Computed values

r2SCAN meta-GGA run on Cu3Ag3Sn4Si6P12 (R3m) finished: compression modulus = 77 GPa